Simulation summary

cubic silicon (Si) [Fd-3m, #227], (111)[11-2] shear at a constant hydrostatic pressure of 8 GPa, other stress components relaxed, stress and strain relative to the hydrostatic state by r2SCAN meta-GGA → volume change (at 21% shear strain) -1.7 %, volume change (at 24.5% shear strain) -2.4 %, volume change (at 28% shear strain) -3.2 %, volume change (at 31.5% shear strain) -4.1 %, volume change (at 35% shear strain) -5.1 %
cubic cobalt disilicide (CoSi2) [Fm-3m, #225], CaF2 prototype, tensile axis ∥ [111], constant hydrostatic P = 4 GPa, other σij relaxed, σ = ε = 0 under pressure alone by r2SCAN meta-GGA (remark: the structure may change to another form before the highest stress) → volume change (at 9.4% tensile strain) 3.1 %, volume change (at 10% tensile strain) 3.3 %, volume change (at 12.5% tensile strain) 4.4 %, volume change (at 15% tensile strain) 5.8 %, volume change (at 17.5% tensile strain) 7.2 %, volume change (at 20% tensile strain) 8.6 %
hexagonal ruthenium metal (Ru) [P63/mmc, #194], (10-10)[0001] shear loading, all other σij = 0 by r2SCAN meta-GGA → volume change (at 14.9% shear strain) 1.3 %, volume change (at 15.8% shear strain) 1.4 %, volume change (at 17.5% shear strain) 1.6 %
GaAs [F-43m], in uniaxial strain normal to (111), lateral lattice held by r2SCAN meta-GGA (remark: past the first instability in r2SCAN) → volume change (at 15% tensile strain) 15.0 %, volume change (at 16.5% tensile strain) 16.5 %, volume change (at 18% tensile strain) 18.0 %
cubic niobium mononitride (NbN) [Fm-3m, #225], (111)[11-2] shear loading, all other σij = 0 by r2SCAN meta-GGA (remark: in r2SCAN the structure is unstable, or nearly so, even before it's strained) → volume change (at 1.4% shear strain) 0.0 %, volume change (at 3.5% shear strain) 0.0 %, volume change (at 7% shear strain) 0.2 %, volume change (at 8.8% shear strain) 0.3 %, volume change (at 9.4% shear strain) 0.3 %, volume change (at 10.5% shear strain) 0.4 %
ZnO [P63mc], wurtzite structure, in shear on (0001) along [2-1-10], other stresses relaxed by r2SCAN meta-GGA → volume change (at 21% shear strain) -2.2 %, volume change (at 24.5% shear strain) -3.0 %, volume change (at 26.7% shear strain) -3.6 %, volume change (at 28% shear strain) -4.0 %, volume change (at 29.8% shear strain) -4.6 %, volume change (at 31.5% shear strain) -5.2 %
Ti [P63/mmc], in shear on (0001) along [1-100], other stresses relaxed by r2SCAN meta-GGA (remark: in r2SCAN the structure is unstable, or nearly so, even before it's strained) → volume change (at 1.4% shear strain) 0.0 %, volume change (at 3.5% shear strain) 0.0 %, volume change (at 7% shear strain) -0.1 %, volume change (at 10.5% shear strain) -0.1 %, volume change (at 14% shear strain) -0.2 %, volume change (at 17.5% shear strain) -0.3 %
Rh [Fm-3m], in shear on (111) along [11-2], other stresses relaxed by r2SCAN meta-GGA → volume change (at 1.4% shear strain) 0.0 %, volume change (at 3.5% shear strain) 0.1 %, volume change (at 7% shear strain) 0.3 %, volume change (at 10.5% shear strain) 0.5 %, volume change (at 12.2% shear strain) 0.7 %, volume change (at 14% shear strain) 0.9 %
cubic ruthenium aluminide (RuAl) [Pm-3m, #221], (110)[1-11] shear loading, all other σij = 0 by r2SCAN meta-GGA → volume change (at 1.4% shear strain) 0.0 %, volume change (at 3.5% shear strain) 0.1 %, volume change (at 7% shear strain) 0.2 %, volume change (at 10.5% shear strain) 0.5 %, volume change (at 14% shear strain) 0.9 %, volume change (at 17.5% shear strain) 1.4 %
W [Im-3m], in shear on (110) along [001], other stresses relaxed by r2SCAN meta-GGA → volume change (at 21% shear strain) 2.2 %, volume change (at 24.5% shear strain) 2.9 %, volume change (at 28% shear strain) 3.7 %, volume change (at 31.5% shear strain) 4.4 %, volume change (at 35% shear strain) 5.2 %, volume change (at 38.5% shear strain) 5.9 %
trigonal silicon dioxide (SiO2) [P3121, #152], low-quartz structure, tension ∥ [0001], all other σij = 0 by r2SCAN meta-GGA (remark: past the first instability in r2SCAN) → volume change (at 47.5% tensile strain) 15.9 %
cubic germanium (Ge) [Fd-3m, #227], compressed along the [111] axis, cell otherwise free to relax by r2SCAN meta-GGA → volume change (at 12% compressive strain) -6.8 %, volume change (at 14% compressive strain) -7.5 %, volume change (at 16% compressive strain) -8.5 %, volume change (at 17.4% compressive strain) -8.9 %, volume change (at 18% compressive strain) -9.0 %, volume change (at 19% compressive strain) -9.1 %
hexagonal silicon carbide (SiC) [P63mc, #186], 4H phase, sheared along [11-2-3] on (11-22), remaining stresses zero by r2SCAN meta-GGA → volume change (at 1.4% shear strain) 0.0 %, volume change (at 3.5% shear strain) 0.0 %, volume change (at 7% shear strain) 0.0 %, volume change (at 10.5% shear strain) 0.0 %, volume change (at 14% shear strain) 0.2 %, volume change (at 17.5% shear strain) 0.3 %
AlN [P63mc], ordered alloy with Mn on 1 of 8 Al sites, wurtzite structure, neutral Al7MnN8 cell of symmetry P3m1, in shear on (10-10) along [-12-10], other stresses relaxed by r2SCAN meta-GGA → volume change (at 21% shear strain) -2.6 %, volume change (at 21.9% shear strain) -3.0 %, volume change (at 22.8% shear strain) -3.3 %, volume change (at 24.5% shear strain) -4.2 %
Al2O3 [R-3c], corundum-type structure, in biaxial tension in (11-20), equal strains in the plane, free along its normal by r2SCAN meta-GGA (remark: past the first instability in r2SCAN) → volume change (at 10% biaxial strain) 14.1 %, volume change (at 12% biaxial strain) 16.7 %, volume change (at 14% biaxial strain) 19.4 %, volume change (at 16% biaxial strain) 21.8 %
cubic iridium (Ir) [Fm-3m, #225], compressed along the [100] axis, cell otherwise free to relax by r2SCAN meta-GGA → volume change (at 0.8% compressive strain) -0.3 %, volume change (at 2% compressive strain) -0.8 %, volume change (at 4% compressive strain) -1.6 %, volume change (at 6% compressive strain) -2.2 %, volume change (at 8% compressive strain) -2.7 %
cubic copper (Cu) [Fm-3m, #225], compressed along the [111] axis, cell otherwise free to relax by r2SCAN meta-GGA → volume change (at 0.8% compressive strain) -0.4 %, volume change (at 2% compressive strain) -0.9 %, volume change (at 4% compressive strain) -1.6 %, volume change (at 6% compressive strain) -2.1 %, volume change (at 8% compressive strain) -2.4 %, volume change (at 10% compressive strain) -2.3 %
LiNbO3 [R3c], LiNbO3-type structure, in tension along [10-11], other stresses relaxed by r2SCAN meta-GGA (remark: the structure may change to another form before the highest stress; past the first instability in r2SCAN) → volume change (at 22.5% tensile strain) 18.6 %
SrTiO3 [Pm-3m], cubic perovskite structure, in shear on (110) along [1-10], other stresses relaxed by r2SCAN meta-GGA (remark: in r2SCAN the structure is unstable, or nearly so, even before it's strained) → volume change (at 1.4% shear strain) 0.0 %, volume change (at 3.5% shear strain) 0.1 %, volume change (at 7% shear strain) 0.5 %, volume change (at 10.5% shear strain) 1.2 %, volume change (at 14% shear strain) 2.2 %, volume change (at 17.5% shear strain) 3.3 %
TiAl [P4/mmm], L10 structure, in tension along [001], other stresses relaxed by r2SCAN meta-GGA → volume change (at 1% tensile strain) 0.4 %, volume change (at 2.5% tensile strain) 1.0 %, volume change (at 5% tensile strain) 2.0 %, volume change (at 7.5% tensile strain) 3.0 %, volume change (at 10% tensile strain) 4.0 %, volume change (at 12.5% tensile strain) 5.1 %
monoclinic gallia (Ga2O3) [C2/m, #12], β-Ga₂O₃ prototype, setting b < c < a, β = 104°, shear in the (100)[010] slip system, other σij = 0 by r2SCAN meta-GGA → volume change (at 1.4% shear strain) 0.0 %, volume change (at 3.5% shear strain) 0.0 %, volume change (at 7% shear strain) 0.0 %, volume change (at 10.5% shear strain) 0.0 %, volume change (at 12.2% shear strain) 0.1 %, volume change (at 14% shear strain) 0.1 %
LiTaO3 [R3c], LiNbO3-type structure, in compression along [0001], other stresses relaxed by r2SCAN meta-GGA → volume change (at 0.8% compressive strain) -0.3 %, volume change (at 2% compressive strain) -0.8 %, volume change (at 4% compressive strain) -1.6 %, volume change (at 6% compressive strain) -2.4 %, volume change (at 8% compressive strain) -3.2 %, volume change (at 10% compressive strain) -4.0 %
Au [Fm-3m], in tension along [100], other stresses relaxed by r2SCAN meta-GGA (remark: past the first instability in r2SCAN) → volume change (at 25% tensile strain) 9.1 %, volume change (at 27.5% tensile strain) 10.6 %, volume change (at 30% tensile strain) 12.2 %, volume change (at 32.5% tensile strain) 13.8 %, volume change (at 35% tensile strain) 15.4 %, volume change (at 37.5% tensile strain) 17.1 %
gallium(III) nitride (GaN) [P63mc, #186], ordered Fe-for-Ga substitution (1 per 8 Ga sites), wurtzite, charge-neutral Ga7FeN8 supercell, space group P3m1, uniaxial tension along [0001], other stress components relaxed by r2SCAN meta-GGA → volume change (at 13.9% tensile strain) 10.4 %, volume change (at 15% tensile strain) 11.6 %, volume change (at 15.6% tensile strain) 12.2 %, volume change (at 16.2% tensile strain) 13.0 %, volume change (at 17.5% tensile strain) 14.7 %
Al [Fm-3m], in shear on (110) along [001], other stresses relaxed by r2SCAN meta-GGA → volume change (at 1.4% shear strain) 0.0 %, volume change (at 3.5% shear strain) 0.1 %, volume change (at 7% shear strain) 0.5 %, volume change (at 10.5% shear strain) 1.2 %, volume change (at 14% shear strain) 2.1 %, volume change (at 17.5% shear strain) 3.3 %
hexagonal tantalum mononitride (TaN) [P-6m2, #187], WC-type, [0001] tension under a constant hydrostatic pressure of 4 GPa, other stress components relaxed, stress and strain relative to the hydrostatic state by r2SCAN meta-GGA (remark: past the first instability in r2SCAN) → volume change (at 17.5% tensile strain) 13.2 %, volume change (at 20% tensile strain) 15.4 %, volume change (at 22.5% tensile strain) 17.7 %, volume change (at 25% tensile strain) 19.9 %, volume change (at 27.5% tensile strain) 22.3 %, volume change (at 30% tensile strain) 24.7 %
cubic cerium(IV) oxide (CeO2) [Fm-3m, #225], cubic fluorite phase, [110] tensile loading, zero lateral and shear stresses by r2SCAN meta-GGA → volume change (at 1% tensile strain) 0.3 %, volume change (at 2.5% tensile strain) 0.8 %, volume change (at 5% tensile strain) 1.7 %, volume change (at 7.5% tensile strain) 2.8 %, volume change (at 10% tensile strain) 4.0 %, volume change (at 12.5% tensile strain) 5.3 %
tetragonal tungsten disilicide (WSi2) [I4/mmm, #139], C11b structure, (001)[100] shear, all other stress components relaxed by r2SCAN meta-GGA → volume change (at 1.4% shear strain) 0.0 %, volume change (at 3.5% shear strain) 0.1 %, volume change (at 7% shear strain) 0.3 %, volume change (at 10.5% shear strain) 0.8 %, volume change (at 14% shear strain) 1.4 %, volume change (at 17.5% shear strain) 2.2 %
cubic titanium mononitride (TiN) [Fm-3m, #225], (110)[1-10] shear loading, all other σij = 0 by r2SCAN meta-GGA (remark: past the first instability in r2SCAN) → volume change (at 14% shear strain) 3.0 %, volume change (at 17.5% shear strain) 4.6 %, volume change (at 21% shear strain) 6.4 %, volume change (at 24.5% shear strain) 8.3 %
orthorhombic titanium disilicide (TiSi2) [Fddd, #70], C54, lattice parameters b < a < c, under purely uniaxial tensile stress in the [101] direction by r2SCAN meta-GGA → volume change (at 1% tensile strain) 0.5 %, volume change (at 2.5% tensile strain) 1.3 %, volume change (at 5% tensile strain) 2.6 %, volume change (at 7.5% tensile strain) 4.0 %, volume change (at 10% tensile strain) 5.5 %, volume change (at 12.5% tensile strain) 6.6 %
monoclinic hafnium dioxide (HfO2) [P21/c, #14], baddeleyite structure, a < b < c, β = 100°, (110)[001] shear, all other stress components relaxed by r2SCAN meta-GGA (remark: past the peak, where the crystal may have given way) → volume change (at 14% shear strain) 1.0 %
tetragonal Ru2Al3 [I4/mmm, #139], Os2Al3-type phase, stretched in the [001] direction under uniaxial stress conditions by r2SCAN meta-GGA → volume change (at 1% tensile strain) 0.5 %, volume change (at 2.5% tensile strain) 1.2 %, volume change (at 5% tensile strain) 2.4 %, volume change (at 7.5% tensile strain) 3.7 %, volume change (at 10% tensile strain) 4.9 %, volume change (at 12.5% tensile strain) 6.3 %